tetragonal AlCrSi (I4mm), (103) facet by DFT-r2SCAN => surface energy σ 1.8 J/m²
orthorhombic GeSe (Cmc2₁), wavelength: 2000 by HSE06 with independent particles => HSE06 absorption coefficient at 2000 nm 0 per μm, HSE06 high-frequency dielectric constant in the independent-particle approximation 19.89